First-principles data

antifluorite Rb2Se was studied in r²SCAN+D4, where its calculated direct band gap equals 2.531 eV.